Q: What does HSE06 ΔSCF on r²SCAN geometries give for an O atom (neighbours Ga at 1.82 Å (which has 5 O), Zn at 1.94 Å (4 O), In at 2.09 Å (5 O); 2.69 Å from the defect) at an O vacancy holding one H (charge -1; as H on metal; the missing O was bonded to 2 In and 2 Zn; nearest metals Zn at 1.6 Å, Zn at 2.2 Å, In at 2.3 Å, In at 2.6 Å and Zn at 3.1 Å) in a-InGaZnO4 (remark: not checked against measurements; a learned potential made the glass; it may ionize in a larger cell; metals trap two of the electrons, and in HSE06 such forms are almost never as stable as charge +1; includes a lasting rearrangement of the glass; without the cell's charged background, about 0.2 eV higher per unit of positive charge)?
A: The core-level O 1s binding-energy shift (relative to its element's mean in the defect-free film) is -0.57 eV.